DFT results

When the helium–sulfur neutral-atom pair in isolation (lowest electronic state found, classical scattering by the repulsive part of the potential, S striking He at rest, by laboratory energy) is calculated with scalar-relativistic r2SCAN (remark: not checked against measurements), the nuclear stopping cross section per target atom at a projectile energy of 901 eV is 192 eV Å², the nuclear stopping cross section per target atom at a projectile energy of 2703 eV is 277 eV Å², the nuclear stopping cross section per target atom at a projectile energy of 9010 eV is 295 eV Å² and the nuclear stopping cross section per target atom at a projectile energy of 27029 eV is 255 eV Å². When the gas-phase dissociation ZnH(OtBu) → Zn(OtBu) + H is calculated with ωB97M-V//ωB97X-D3(BJ) (remark: not checked against measurements), the ΔE_diss(0 K) is 3.49 eV. We ran r2SCAN on an extra Fe atom in amorphous SiO2 (charge +1, Fermi level at mid-gap, mean over cells' lowest sites) (remark: not checked against measurements; a learned potential made the glass) and found that its solution energy relative to bulk Fe is 2.85 eV and its incorporation energy relative to an isolated Fe atom is -1.77 eV. We ran RPBE//rev-vdW-DF2 on the elementary step CCCHCH(O)O* + * → CHCC* + HCOO* on W(110) (remark: not checked against measurements) and found that its reaction energy for separately adsorbed reactants and products is 0.16 eV. When antipolar o-HfO2 (Pbca) containing 6.25 cation% Ce in successively filled adjacent cation layers perpendicular to [010] of the polar phase (stress-free, Hf30Ce2O64 cell) is calculated with HSE06 on r2SCAN+rVV10 geometries (remark: not checked against measurements), the calculated band gap (counting any defect levels) is 4.14 eV. We ran scalar-relativistic LDA on the selenium–lanthanum neutral-atom pair in isolation (lowest electronic state found, head-on collision, by centre-of-mass energy) (remark: not checked against measurements) and found that its apsis of the collision at 1000 eV is 0.681 Å and its apsis of the collision at 3000 eV is 0.480 Å. We ran rev-vdW-DF2//r2SCAN+rVV10 on an inhibitor layer of acetic acid (bound by AcOH + OH* → C2H3O2* + H2O) on amorphous TiO2 surface bearing 4.1 OH groups per nm² (1.46 nm² cell) (remark: r2SCAN+rVV10 missed its lab check on layers' densities and losses; one patch of a glass that a learned potential made) and found that its saturation coverage, until sites run out or further molecules gain over 1.0 eV less than the first is 4.1 molecules per nm². When a Ga atom (bonded to 4 O at 1.84 to 1.88 Å) in amorphous multicomponent oxide with In, Ga and Zn cations in a mole ratio of 1:3:2 (defect-free, quenched sample 7) is calculated with r2SCAN with semicore states (remark: such values missed their lab check; a learned potential made the glass), the ⁷¹Ga NMR quadrupolar coupling parameter C_Q is -18.2 MHz. When interstitial C next to interstitial O in diamond cubic Si [Fd-3m] (charge +1, Cs symmetry) is calculated with r2SCAN, the C–Si separation averaged over 3 neighbours of the defect's carbon atom (64-site supercell, single-k-point sampling) is 1.801 Å, the O–Si separation averaged over 2 neighbours of the defect's oxygen atom (64-site supercell, single-k-point sampling) is 1.764 Å and the net integrated spin magnetization is 1 μ_B. When Al(CH3)Cp adsorbed on Al/Co-terminated CoAl(110) is calculated with rev-vdW-DF2 (remark: this method missed its lab check), the energy of formation from Al(s), CH4(g) and H2(g) is 3.59 eV. We ran r2SCAN+rVV10 on MoOCl4 adsorbed on hydroxylated α-Al2O3(0001), with 15.3 bridging OH per nm² (coverage 0.73 per nm², intact) (remark: not checked against measurements; a bond of the surface opens) and found that its binding energy to the surface (negative if bound) is -0.92 eV. We ran ωB97M-V//ωB97X-D3(BJ) on the gas-phase dissociation CoCp(OH2)⁺ → Co(OH2) + Cp⁺ (remark: not checked against measurements) and found that its ΔE_diss(0 K) is 5.70 eV. We ran scalar-relativistic MP2 on the gallium–selenium neutral-atom pair in isolation (lowest electronic state found, relative to the separate atoms) (remark: not checked against measurements) and found that its V(r = 0.25 Å) is 10696.0 eV, its V(r = 0.6 Å) is 937.0 eV, its V(r = 0.7 Å) is 542.8 eV, its V(r = 0.8 Å) is 303.5 eV, its V(r = 0.9 Å) is 176.8 eV and its V(r = 1 Å) is 107.2 eV. When the reaction Si-O + H2 → Si-H + H-O of one molecule with one Si-O bond in porous organosilicate glass (SiCOH) with a CH3:Si ratio of 2:3 (Si27C18O45H54 model) (at one 1.62 Å bond picked as typical, with the attacked Si bonded to 3 O and 1 C, and the leaving O to 2 Si at an angle of 139° to the bond) is calculated with PBE0-D3(BJ) on r2SCAN+rVV10 geometries (remark: not checked against measurements; the glass is a bond-switching model), the relative energy ΔE of the reactant complex (free gas + empty glass = 0) is -0.11 eV. We ran r2SCAN on an O atom (bonded to 3 In and 1 Ga; to 2 In and 1 Ga without the defect; 2.86 Å from the defect) at interstitial H (charge -1; as H on metal; nearest metals In at 1.8 Å, In at 2.0 Å, Ga at 2.8 Å, Zn at 3.3 Å and Zn at 3.4 Å) in amorphous multicomponent oxide with In, Ga and Zn cations in a mole ratio of 4:2:3 (remark: such values missed their lab check; a learned potential made the glass; usually not the lowest form at this charge; includes a lasting rearrangement of the glass) and found that its C_Q(¹⁷O) is 3.14 MHz and its quadrupolar asymmetry is 0.65. When the first transition state in the aqueous cleavage of the Si-Si bond of SiH(SiH3)2-SiH3 (a cluster model of silicon) by F⁻ with NH4⁺ (3 further explicit waters, etchant at 1 mol/L, its parts already together, associative path; at this point: Si-F forms) is calculated with ωB97M-V/SMD//B3LYP-D4, the bond order (Wiberg) of the Si–Si linkage to the departing fragment is 0.98, the IAO atomic charge at the Si centre is 0.24 e, the IAO charge q(Si) of the leaving atom is 0.37 e and the WBI of the forming Si–F bond is 0.16.